With r2SCAN+rVV10, we obtain for the reaction Ti(OiPr)4 → Ti(OiPr)3* + OiPr* (dissociative adsorption) on bare ZrO2(-111) in the monoclinic phase (in-plane supercell area of 1.33 nm²) (remark: the saddle covers only a later part of the step; so low a frequency is only rough) a lower limit of the transition-state imaginary vibrational frequency of 53 1/cm. Calculations on the etch step (*NH)2(*O)Si(OH) + HF(g) + H2O(g) → (*NH)2SiF(OH) + *OH + H2O(g) (HF breaking the Si-O back bond, with H2O as the proton's relay) on a-Si2N2O (1.7 NH2 nm⁻², 3.4 OH nm⁻², 3.4 NH nm⁻²) (site: Si, initial bonds: O 1.62 Å, O 1.66 Å, N 1.70 Å, N 1.73 Å, bond broken: 1.66 Å, cell area: 1.18 nm²) with r2SCAN+rVV10 (remark: one patch of a glass that a learned potential made; one site of one small amorphous model; the surface is metastable, as it has a lower form) yield a lower limit of the transition-state imaginary vibrational frequency of 697 1/cm.